Crystal	System	Functional	Remark	Lower estimate of log10 of the relative uptake rate, Mo(110) vs. SiO$_{2}$, at T = 550 °C	Maximum log10 ratio of uptake rates, Mo(110) over SiO$_{2}$, at 550 °C (upper bound)
clean Mo(110) compared with amorphous SiO$_{2}$ with an OH density of 4.1 nm⁻²	initial uptake of MoCl5 after the inhibitor acetylacetone (enol) (100 Pa; a layer with a one-molecule gap in each cell wherever it stays), at 10 Pa precursor	transition-state theory on rev-vdW-DF2//r2SCAN+rVV10 (no better than guessing on published processes)	this method missed its lab check on sticking probabilities; first steps on ideal surfaces, not a film's selectivity; one patch of a glass that a learned potential made; the limits are for a further step that takes 1 s or no time; the slab has a lower form; this approach missed its lab check on selectivity; uptake on Mo(110) may be too high; uptake on SiO2 may be too low	-0.2	2.8